Simulation summary

Calculations on a Zn atom (bonded to 4 O; 3.73 Å from the defect) at an O vacancy holding one H (charge +1; as H on metal; the missing O was bonded to 2 In and 1 Zn; nearest metals In at 2.1 Å, Zn at 2.5 Å, In at 2.6 Å, Zn at 2.9 Å and Zn at 3.7 Å) in amorphous InGaZnO4 with a low mass density of 4.75 g cm⁻³ with DFT-r2SCAN (remark: such values missed their lab check; a learned potential made the glass; the sign means little, as η is near 1) yield a nuclear quadrupole coupling constant C_Q of ⁶⁷Zn of -15.8 MHz and a quadrupolar asymmetry of 0.94.
Calculations on a Zn atom (bonded to 4 O at 1.93 to 2.04 Å) in amorphous In-Zn oxide (In:Zn = 1:3) (defect-free, quenched sample 1) with HSE06 on r2SCAN geometries (remark: such values missed their lab check; a learned potential made the glass) yield a nuclear quadrupole coupling constant C_Q of ⁶⁷Zn of 23.4 MHz.